First-principles data

When P63/mmc Ti2GaC(0001) on an Im-3m Fe(111) substrate is calculated with r2SCAN+rVV10, the shortest distance across is 2.25 Å. When P-3m1 Sb2Te(0001) on a Cmcm Pd3S(001) substrate is calculated with r2SCAN+rVV10, the shortest distance across is 2.57 Å and the contact potential is 0.13 eV. We ran r2SCAN+rVV10 on Cmce Ga(001) on a Fd-3m C(111) substrate and found that its shortest distance across is 2.01 Å. We ran r2SCAN+rVV10 on P63/mcm Y5Ge3(10-10) on Pmc21 AlInN2(110) [wurtzite (10-10)] and found that its shortest distance across is 2.25 Å and its interface dipole is -0.48 eV. When P63/mmc Tc(0001) on a P-3m1 La2O2S(0001) substrate is calculated with r2SCAN+rVV10, the shortest distance across is 2.19 Å and the interface dipole is 2.22 eV. When I4/mmm WSi2(110) on a Fm-3m Be2C(111) substrate is calculated with r2SCAN+rVV10, the shortest distance across is 2.11 Å and the interface dipole is 1.09 eV. When Fm-3m Pt(110) on a P-3m1 La2O3(01-11) substrate is calculated with r2SCAN+rVV10, the shortest distance across is 2.05 Å and the interface dipole is 1.95 eV. We ran r2SCAN+rVV10 on I4/mcm CuAl2(110) on a P41212 SiO2(101) substrate and found that its shortest distance across is 1.87 Å and its interface dipole is -2.04 eV.